First-principles data

Task: estimate the DFT-HSE06 result for a neutral vacancy on the indium sublattice (V$_{\mathrm{In}}$) (site 2 of 5) in In$_5$AlN$_3$As$_3$ [Cm] (36-atom cell).
Answer: electronic DOS in a window of about ±0.4 eV centered on the Fermi energy 0.149 states/eV per atom

Task: estimate the DFT-PBEsol result for an arsenic atom occupying a niobium lattice site (As$_{\mathrm{Nb}}$) in NbO [Pm$\bar{3}$m] (1 in 12).
Answer: ΔE$_{sub}$ 2.72 eV

Q: What does vdW-DF3-opt2 give for Ag$_{12}$Zn$_3$Al [P4/mmm]?
A: The electronic DOS in a window of about ±0.4 eV centered on the Fermi energy is 0.296 states/eV per atom.

Task: estimate the r2SCAN-L result for the (100) surface of HfSnSe2Te2 [C2/m] (12.4 Å film).
Answer: E$_{surf}$ 0.03 J m-2